According to DFT (PBE), a (100)-oriented CoSi2TiZr surface (#119) (3.8 Å film) has a density of states within about 0.2 eV of the Fermi level of 0.917 states/eV per atom, a spin polarisation near the Fermi level of -0.58 % and a largest spin moment on one atom of 0.073 μB.
At the DFT (PBEsol) level, NNbTa (#156) shows a density of states within about 0.2 eV of the Fermi level of 0.376 states/eV per atom, a mean Fermi velocity of 6.482 10⁵ m/s, a shear modulus (Hill average) of 130.5 GPa, a Young's modulus (Hill average) of 337.1 GPa, an elastic constant C11 of 460.0 GPa and an elastic constant C12 of 125.8 GPa.
At the DFT-LDA level, a (001)-oriented film of Al2CuMg (about 14 Å thick, with Ge for the outermost Al) shows a density of states within about 0.2 eV of the Fermi level of 0.302 states/eV per atom.
At the r2SCAN meta-GGA level, the (110) surface of Fe5PtNi4 (Pmmm) (6.3 Å film) shows a density of states within about 0.2 eV of the Fermi level of 0.809 states/eV per atom, a spin polarisation near the Fermi level of -53.92 % and a largest spin moment on one atom of 3.218 μB.
According to DFT (PBEsol), a (11-20)-oriented film of NNb (about 8 Å thick, with Ta for the outermost Nb) has a density of states within about 0.2 eV of the Fermi level of 0.457 states/eV per atom.
At the DFT (PBEsol) level, MoSi4W (#123) shows a density of states within about 0.2 eV of the Fermi level of 0.087 states/eV per atom.
According to DFT (PBEsol), a (010)-oriented CuMg2 surface (#70) (6.7 Å film) (remark: doubtful) has a density of states within about 0.2 eV of the Fermi level of 0.522 states/eV per atom.
According to DFT (PBEsol), the (100) surface of TiNbP2 (Imm2) (9.9 Å film) has a density of states within about 0.2 eV of the Fermi level of 0.833 states/eV per atom.
At the r2SCAN meta-GGA level, MoW (#65) shows a density of states within about 0.2 eV of the Fermi level of 0.480 states/eV per atom and a mean Fermi velocity of 8.172 10⁵ m/s.
At the DFT (PBE) level, the (110) surface of L10 PdAu (P4/mmm) (8.0 Å film) (remark: doubtful) shows a density of states within about 0.2 eV of the Fermi level of 0.961 states/eV per atom.
According to DFT (PBE), Hf3CoPd2Ge3 (Amm2) has a density of states within about 0.2 eV of the Fermi level of 0.591 states/eV per atom.
At the DFT (PBEsol) level, the (0001) surface of Au2InGa2 (P63/mmc) (6.4 Å film) shows a density of states within about 0.2 eV of the Fermi level of 0.334 states/eV per atom.
At the r2SCAN meta-GGA level, Ge2Hf3 (#127) shows a density of states within about 0.2 eV of the Fermi level of 0.598 states/eV per atom.
According to WC, a (110)-oriented Nb3Ta surface (#225) (11.7 Å film) has a density of states within about 0.2 eV of the Fermi level of 1.444 states/eV per atom.
At the WC level, the (100) surface of WGeSi (I4mm) (8.2 Å film) shows a density of states within about 0.2 eV of the Fermi level of 0.553 states/eV per atom.
According to DFT (PBE), a (100)-oriented β-AgMgSb surface (8.9 Å film) has a density of states within about 0.2 eV of the Fermi level of 0.184 states/eV per atom.
At the DFT (PBEsol) level, the (010) surface of ZrTi3N4 (C2/m) (4.6 Å film) shows a density of states within about 0.2 eV of the Fermi level of 0.530 states/eV per atom.
At the r2SCAN meta-GGA level, Ge6NbTa2 (#21) shows a density of states within about 0.2 eV of the Fermi level of 0.365 states/eV per atom.
According to DFT (PBE), a (001)-oriented rock salt NiO surface (4.1 Å film) (remark: not the ground state; doubtful) has a density of states within about 0.2 eV of the Fermi level of 0.405 states/eV per atom and a spin polarisation near the Fermi level of -23.51 %.
According to LDA (VWN), GeSiTi (#15) has a density of states within about 0.2 eV of the Fermi level of 0.374 states/eV per atom.
At the DFT (PBE) level, the (101) surface of tetragonal BaFe2As2 (I4/mmm) (11.3 Å film) (remark: doubtful) shows a density of states within about 0.2 eV of the Fermi level of 1.170 states/eV per atom.
According to DFT (PBE), a (110)-oriented CNb surface (#216) (10.3 Å film) has a density of states within about 0.2 eV of the Fermi level of 0.470 states/eV per atom.
According to r2SCAN meta-GGA, a (001)-oriented FeB-type HfSi surface (#62) (15.6 Å film) has a density of states within about 0.2 eV of the Fermi level of 0.509 states/eV per atom.
According to DFT (PBEsol), the (001) surface of C49 TiSi2 (Cmcm) (8.9 Å film) (remark: doubtful) has a density of states within about 0.2 eV of the Fermi level of 0.354 states/eV per atom.
At the DFT (PBEsol) level, a (100)-oriented B19 PtTi surface (#51) (11.4 Å film) shows a density of states within about 0.2 eV of the Fermi level of 1.000 states/eV per atom.
At the WC level, a (110)-oriented film of BV (about 8 Å thick) shows a density of states within about 0.2 eV of the Fermi level of 0.767 states/eV per atom.
According to DFT-LDA, a (100)-oriented Mo2W3 surface (#12) (19.5 Å film) has a density of states within about 0.2 eV of the Fermi level of 0.696 states/eV per atom.
At the DFT (PBEsol) level, a (110)-oriented fluorite-type Al2Pt surface (10.4 Å film) shows a density of states within about 0.2 eV of the Fermi level of 0.450 states/eV per atom.
At the DFT (PBEsol) level, the (001) surface of Nb4N5 (I4/m) (4.3 Å film) shows a density of states within about 0.2 eV of the Fermi level of 0.241 states/eV per atom.
Measurements on Br2Fe (P-3m1) find an ordered moment of 4.4 μB (CdI2 type, for Fe, extrapolated to 0 K). At the DFT (PBE) level, CdI2-type Br2Fe shows a density of states within about 0.2 eV of the Fermi level of 1.059 states/eV per atom, a mean Fermi velocity of 1.032 10⁵ m/s, a spin polarisation near the Fermi level of -100 % and a largest spin moment on one atom of 3.362 μB.
At the DFT (PBEsol) level, the (11-20) surface of Ti2Co2NiSi4 (P3m1) (5.6 Å film) shows a density of states within about 0.2 eV of the Fermi level of 0.690 states/eV per atom.
At the DFT (PBEsol) level, RhAuPb4 (I422) shows a density of states within about 0.2 eV of the Fermi level of 0.537 states/eV per atom.